Calculated properties

We ran LDA on the (111) surface of Ti6CSb2 in Fm-3m (14.3 Å film) (remark: doubtful: it includes the strain energy of another functional's geometry) and found that its surface energy per unit area is 1.69 J/m².
We ran r2SCAN on half-Heusler RhSbTi in F-43m, cubic and found that its calculated largest energy gap near the Fermi level is 0.939 eV and its calculated energy of the lowest unoccupied state relative to the highest occupied state is 0.939 eV.
We ran HSE06@PBE on a neutral Te vacancy (site 2 of 5) in a sheet of BiSb3SeTe5 (20-atom cell) and found that its calculated largest energy gap near the Fermi level is 0.349 eV and its calculated energy of the lowest unoccupied state relative to the highest occupied state is 0.341 eV.
When BaFeO6Te in P312, trigonal is calculated with r2SCAN (remark: doubtful: the run may have ended in a false, metastable or unconverged electronic or spin state), the maximum spin magnetic moment on a single atom is 3.419 μ_B.
We ran SCAN+rVV10 on a sodium dopant on a strontium site (next to 6 Au and 12 Pd) in Au5Pd5Sr2 in Pmmm, orthorhombic (1 in every 4 substituted) (remark: doubtful: it includes the strain energy of another functional's geometry) and found that its energy of substitution is 2.43 eV.
When a silicon dopant on a bismuth site (site 1 of 3) in Bi3InSe6 in Cm, monoclinic (1 in every 9 substituted) is calculated with PBEsol, the total magnetic moment per cell is 1 μ_B and the maximum spin magnetic moment on a single atom is 0.461 μ_B.
When Au2RuY3(110) in P4/mmm, tetragonal (9.8 Å thick film) is calculated with PBEsol, the DOS near EF (about ±0.2 eV) is 0.779 states/eV per atom.
When Sb substituting for Ge in NbNiGe in I4/mmm (1 in 10) is calculated with r2SCAN, the energy of substitution is 1.18 eV.
We ran SCAN+rVV10 on a neutral phosphorus vacancy (site 1 of 6) in AsGa5In2P6 in P1, triclinic (42 atoms per supercell) and found that its calculated largest energy gap near the Fermi level is 0.324 eV and its calculated energy of the lowest unoccupied state relative to the highest occupied state is 0.000 eV.
When Sr2SnPbH12 in R-3 is calculated with PBEsol (remark: doubtful: two programs disagree under PBEsol), the extinction coefficient at 589 nm is 0.954 and the refractive index at 193 nm is 1.823.
We ran PET-OMat-S (machine-learned potential) on Cu2MgY(110) in Fm-3m, cubic (11.6 Å thick film) and found that its surface energy per unit area is 0.99 J/m².
We ran TM on BBr3Cl2Sc4 in C2/m, monoclinic and found that its calculated bandgap energy is 0.00 eV.